Calculations on the Sr(Hf)–H(i) pair in monoclinic HfO2 in No. 14 (overall spin moment 1 μB when the defect charge is 0, 0 μB when it is -1) with HISS (remark: one charge is never the lowest (negative U); such values missed their lab check) yield a Franck–Condon shift d_FC in charge state 0, from the geometry of charge state -1 of 1.43 eV, an electron–phonon coupling strength (Huang–Rhys factor) in charge state 0, from the geometry of charge state -1 of 42, a 1D effective phonon energy ħΩ, charge 0, 0/-1 CCD of 30 meV, a Franck–Condon shift d_FC in charge state -1, from the geometry of charge state 0 of 1.75 eV, an electron–phonon coupling strength (Huang–Rhys factor) in charge state -1, from the geometry of charge state 0 of 52 and a 1D effective phonon energy ħΩ, charge -1, 0/-1 CCD of 30 meV.